First-principles data

InNi2O4 [I4_1/amd], Cu atom occupying a Ni lattice site, on 1 of 8 sublattice sites
functional: HSE06
total spin magnetic moment of the cell: 13 μ_B
largest local spin magnetic moment μ_spin: 1.545 μ_B

cubic TiSrO3, Co atom occupying a Ti lattice site, on 1 of 8 sublattice sites
functional: r²SCAN
remark: doubtful
total spin magnetic moment of the cell: 5 μ_B
largest local spin magnetic moment μ_spin: 3.273 μ_B

MgSiO3 post-perovskite [Cmcm], Pd substituting for Mg, 1 in 12
functional: TASK
total spin magnetic moment of the cell: 1.996 μ_B
largest local spin magnetic moment μ_spin: 1.341 μ_B

ZnGeO3 ilmenite, Rh atom occupying a Ge lattice site, on 1 of 8 sublattice sites
functional: r²SCAN+D3(BJ)
total spin magnetic moment of the cell: 1 μ_B

15R-SiC, Nb atom occupying a Si lattice site (site 2 of 5), on 1 of 20 sublattice sites
functional: LDA
remark: doubtful: the moment doesn't fit the electron count, so bands are partly filled on this k-mesh
total spin magnetic moment of the cell: 0.706 μ_B
largest local spin magnetic moment μ_spin: 0.434 μ_B

InNaGe2O6 [C2/c], neutral Na-on-In antisite, 40-site supercell
functional: TASK
total spin magnetic moment of the cell: 2 μ_B
largest local spin magnetic moment μ_spin: 0.735 μ_B

VAg3SSe3 [R3m], Cl atom occupying a S lattice site, on 1 of 4 sublattice sites
functional: LAK
total spin magnetic moment of the cell: 1 μ_B
largest local spin magnetic moment μ_spin: 1.314 μ_B

fergusonite VYO4, Nb atom occupying an Y lattice site, on 1 of 4 sublattice sites
functional: r²SCAN
total spin magnetic moment of the cell: 2 μ_B
largest local spin magnetic moment μ_spin: 0.885 μ_B

VTi2O6 [P4_2/mnm], neutral H interstitial defect, 36-site supercell
functional: GAM
total spin magnetic moment of the cell: 5 μ_B
largest local spin magnetic moment μ_spin: 1.160 μ_B

BiIO4 [Pca2_1], P atom occupying an O lattice site (site 2 of 4), on 1 of 16 sublattice sites
functional: r²SCAN+D3(BJ)
total spin magnetic moment of the cell: 1 μ_B
largest local spin magnetic moment μ_spin: 0.462 μ_B

Pt2AgSe4 [P2/m], neutral Ag vacancy, 28-atom cell
functional: TASK
remark: doubtful: the moment doesn't fit the electron count, so bands are partly filled on this k-mesh
total spin magnetic moment of the cell: 0.743 μ_B
largest local spin magnetic moment μ_spin: 0.172 μ_B

CuAu-ordered AlCuSe2 [P-4m2], Ni atom occupying a Cu lattice site, on 1 of 8 sublattice sites
functional: MS-B86bl
total spin magnetic moment of the cell: 0.999 μ_B
largest local spin magnetic moment μ_spin: 0.622 μ_B

Na2H4NiSe2O10 [P-1], Te atom occupying a Se lattice site, on 1 of 4 sublattice sites
functional: TM
total spin magnetic moment of the cell: 4 μ_B
largest local spin magnetic moment μ_spin: 1.675 μ_B

Hf5S8Se2, neutral vacant Se site in a sheet, 30-site supercell
functional: TASK
remark: doubtful: the moment doesn't fit the electron count, so bands are partly filled on this k-mesh
total spin magnetic moment of the cell: 1.333 μ_B
largest local spin magnetic moment μ_spin: 0.362 μ_B

WMo2S3Se3 [P3m1], Bi substituting for Se (site 2 of 3), 1 in 12
functional: MGGAC
remark: doubtful
total spin magnetic moment of the cell: 1.012 μ_B

orthorhombic MoO3, Pd atom occupying a Mo lattice site, 12.5% Pd doping
functional: LDA
total spin magnetic moment of the cell: 2 μ_B
largest local spin magnetic moment μ_spin: 0.945 μ_B

Sb4Se3Te3, Si atom occupying a Sb lattice site (site 2 of 4) in a sheet, on 1 of 8 sublattice sites
functional: r²SCAN
total spin magnetic moment of the cell: 1 μ_B
largest local spin magnetic moment μ_spin: 0.167 μ_B

In2Ba2O5 [P4/mmm], Cd atom occupying an In lattice site, on 1 of 8 sublattice sites
functional: PBEsol
remark: doubtful: the moment doesn't fit the electron count, so bands are partly filled on this k-mesh
total spin magnetic moment of the cell: 0.539 μ_B
largest local spin magnetic moment μ_spin: 0.062 μ_B

scheelite WSrO4 [I4_1/a], Ir atom occupying a W lattice site, on 1 of 4 sublattice sites
functional: LDA
total spin magnetic moment of the cell: 1 μ_B
largest local spin magnetic moment μ_spin: 0.418 μ_B

Na2ZrF6 [P-31m], neutral Na vacancy, 27-atom cell
functional: r²SCAN+D3(BJ)-ATM
total spin magnetic moment of the cell: 1 μ_B
largest local spin magnetic moment μ_spin: 0.168 μ_B

ZrMnIr [C2/m], Ti substituting for Mn, 1 in 12
functional: HSEsol
remark: doubtful
total spin magnetic moment of the cell: 1.801 μ_B

Al3Ga2As5 [Cm], neutral vacant As site (site 1 of 5), 30-site supercell
functional: PBEsol
remark: doubtful
total spin magnetic moment of the cell: 0.326 μ_B
largest local spin magnetic moment μ_spin: 0.036 μ_B

zincblende MgSe, Bi atom occupying a Se lattice site, on 1 of 27 sublattice sites
functional: WC
total spin magnetic moment of the cell: 1 μ_B
largest local spin magnetic moment μ_spin: 0.533 μ_B

GaCo3Sc4 [P4/mmm], Zn atom occupying a Ga lattice site, on 1 of 4 sublattice sites
functional: r²SCAN
remark: doubtful
total spin magnetic moment of the cell: 4.837 μ_B

NiMgP2O7 [C2], As atom occupying an O lattice site (site 1 of 4), on 1 of 21 sublattice sites
functional: PBEsol
total spin magnetic moment of the cell: 7 μ_B
largest local spin magnetic moment μ_spin: 1.633 μ_B

ilmenite-type TiZnO3 [R-3], Ga atom occupying a Zn lattice site, on 1 of 8 sublattice sites
functional: LDA
total spin magnetic moment of the cell: 0.995 μ_B
largest local spin magnetic moment μ_spin: 0.144 μ_B

Ca2VO3 [C2/m], Zr substituting for V, 1 in 8
functional: r²SCAN
total spin magnetic moment of the cell: 1 μ_B
largest local spin magnetic moment μ_spin: 2.323 μ_B

ReTl2Cl6 [Fm-3m], Zn atom occupying a Tl lattice site, on 1 of 8 sublattice sites
functional: LDA
remark: not the ground state
total spin magnetic moment of the cell: 11 μ_B
largest local spin magnetic moment μ_spin: 2.061 μ_B

BiNbO4 [P-1], Fe substituting for Bi (7-fold site), 1 in 4
functional: PBEsol+SOC
total spin magnetic moment of the cell: 4.994 μ_B
largest local spin magnetic moment μ_spin: 3.907 μ_B
maximum absolute m_orb over all atomic sites: 0.022 μ_B

KNaPb2Br6 [R3], Al substituting for Pb (site 1 of 2), 1 in 6
functional: PBEsol+SOC
remark: doubtful: the moment doesn't fit the electron count, so bands are partly filled on this k-mesh
total spin magnetic moment of the cell: 0.764 μ_B
largest local spin magnetic moment μ_spin: 0.135 μ_B
maximum absolute m_orb over all atomic sites: 0.019 μ_B

PtCrMo2N [P4/mmm], neutral vacant Mo site, 30-site supercell
functional: HSE06
remark: doubtful
total spin magnetic moment of the cell: 5.448 μ_B
largest local spin magnetic moment μ_spin: 3.019 μ_B

CdTlRbSe2 [C2/m], As atom occupying a Se lattice site (3-fold site), on 1 of 12 sublattice sites
functional: HLE16
total spin magnetic moment of the cell: 0.997 μ_B
largest local spin magnetic moment μ_spin: 0.389 μ_B